Crystal & Space group & System & Theory & γ$_{surf}$ [J/m²] \\
\hline
TaBO4 & I41/amd & (101) surface & r2SCAN meta-GGA & 1.00 \\